Task: estimate the DFT-r2SCAN result for yttrium gold arsenide (Y$_{3}$Au$_{4}$As$_{4}$) (Immm, #71).
Answer: theoretical density 9.449 g/cc, mean nearest-neighbour distance 2.683 Å, lattice constant a 3.867 Å, cell length b 3.995 Å, unit-cell edge length c 30.81 Å and average distance from the Au site to its first coordination shell 2.692 Å

Task: estimate the DFT-r2SCAN result for tin lead silicide (SnPb$_{14}$Si) (R3m, #160).
Answer: theoretical density 7.895 g/cc, mean nearest-neighbour distance 2.932 Å, lattice constant a 4.826 Å, unit-cell edge length c 95.34 Å and average Pb-site bond length (4 nearest neighbors) 2.977 Å

Q: What does DFT-PBEsol give for Ba$_{2}$CoPO$_{6}$ (Fm$\bar{3}$m, #225)?
A: The theoretical density is 6.662 g/cc, the mean nearest-neighbour distance is 1.985 Å, the lattice constant a is 7.715 Å and the average Ba-site bond length (12 nearest neighbors) is 2.733 Å.

Q: What does DFT-PBEsol give for niobium chromium nitride (Nb$_{3}$CrN$_{4}$) (R$\bar{3}$m, #166)?
A: The theoretical density is 8.047 g/cc, the mean nearest-neighbour distance is 2.136 Å, the lattice constant a is 3.061 Å, the unit-cell edge length c is 29.51 Å and the average Nb-site bond length (6 nearest neighbors) is 2.182 Å.

Task: estimate the DFT-r2SCAN result for Ca3Cd2Ge4 (C2/m).
Answer: theoretical density 5.026 g/cc, mean nearest-neighbour distance 2.770 Å, lattice constant a 11.68 Å, cell length b 4.365 Å, unit-cell edge length c 8.549 Å and β (conventional cell) 105.6 degrees

Q: What does DFT-PBEsol give for yttrium molybdenum selenide (Y$_{3}$MoSe$_{6}$) (R$\bar{3}$, #148)?
A: The theoretical density is 5.673 g/cc, the mean nearest-neighbour distance is 2.650 Å, the lattice constant a is 12.13 Å, the unit-cell edge length c is 11.52 Å and the average distance from the Se site to its first coordination shell is 2.949 Å.

Task: estimate the DFT-r2SCAN result for MnGeO$_{3}$ (R32, #155) (remark: not the ground state).
Answer: theoretical density 5.646 g/cc, mean nearest-neighbour distance 1.946 Å, lattice constant a 5.166 Å, unit-cell edge length c 13.40 Å and average Mn-site bond length (6 nearest neighbors) 2.185 Å
Experiment gives MnGeO3 (orthopyroxene, Pbca) a density of 4.777 g/cm³ (calculated from lattice constants, X-ray diffraction).

Q: What does DFT-r2SCAN give for PbCdSn2TeSe3 (Fmmm)?
A: The theoretical density is 6.821 g/cc, the mean nearest-neighbour distance is 2.981 Å, the lattice constant a is 8.568 Å, the cell length b is 12.26 Å and the unit-cell edge length c is 17.09 Å.

Task: estimate the DFT-r2SCAN result for Cd4SSe3 (Pmm2).
Answer: theoretical density 5.340 g/cc, mean nearest-neighbour distance 2.602 Å, lattice constant a 4.292 Å, cell length b 8.590 Å, unit-cell edge length c 6.062 Å and average Cd-site bond length (4 nearest neighbors) 2.628 Å

Q: What does DFT-r2SCAN give for AuCu2GaTe4 (Pmm2)?
A: The theoretical density is 6.876 g/cc and the mean nearest-neighbour distance is 2.568 Å.

Task: estimate the DFT-r2SCAN result for magnesium phosphide (Mg$_{7}$P$_{3}$) (P6$_{3}$mc, #186).
Answer: theoretical density 2.224 g/cc, mean nearest-neighbour distance 2.631 Å, lattice constant a 8.933 Å, unit-cell edge length c 5.683 Å and average distance from the Mg site to its first coordination shell 2.654 Å

Q: What does DFT-PBEsol give for the Fe-Co-Pd compound Fe$_{5}$Co$_{2}$Pd (I$\bar{4}$m2, #119) (remark: doubtful: the cells may differ in a second way, such as a distortion that only some of them made, so their differences needn't come from the stated change)?
A: The theoretical density is 9.030 g/cc and the average Pd-site bond length (12 nearest neighbors) is 2.620 Å.